Within r2SCAN, half-Heusler NbIrGe [F-43m] is found to have an energy of formation of -0.73 eV per atom. Within r2SCAN+D3, Sb2OF4 [Imm2] is found to have an energy of formation of -2.17 eV per atom. Within r2SCAN, rhombohedral K2Cd3Tl [R-3m] is found to have an energy of formation of -0.10 eV per atom. Within r2SCAN, cubic Y3MgH8 [Pm-3m] is found to have an energy of formation of -0.62 eV per atom. Within r2SCAN, monoclinic ordered TiGe0.5Si1.5 [C2] is found to have an energy of formation of -0.47 eV per atom. trigonal Li2Al2Si3O10 [P3121] was studied in r2SCAN, where its energy of formation equals -3.02 eV per atom. Within r2SCAN+rVV10, Ta2Se [P4/nmm] is found to have an energy of formation of -0.54 eV per atom. Within r2SCAN, cubic LuF3 [Pm-3m] is found to have an energy of formation of -4.31 eV per atom. In experiments on LuF3 (orthorhombic, Pnma), the formation enthalpy is -1681.1 kJ/mol (298 K). Within HSE06, monoclinic Tl2CuNbSe4 [C2] is found to have an energy of formation of -0.65 eV per atom. cubic CsCdBi [P213] was studied in PBE, where its energy of formation equals -0.31 eV per atom. tetragonal HfTaTc [I4mm] was studied in r2SCAN, where its energy of formation equals -0.39 eV per atom. tetragonal Ac3Ge2S3 [I4/mmm] was studied in r2SCAN+rVV10, where its energy of formation equals -1.77 eV per atom. Within PBEsol, HfSiSe [P4/nmm] is found to have an energy of formation of -1.08 eV per atom. tetragonal Cd2SeCl2 [I-4m2] was studied in r2SCAN+D4, where its energy of formation equals -1.08 eV per atom. triclinic Sr2V2O7 was studied in r2SCAN, where its energy of formation equals -3.03 eV per atom. Within r2SCAN, tetragonal ordered In0.5Ga0.25Al0.25P [I-42m] is found to have an energy of formation of -0.48 eV per atom.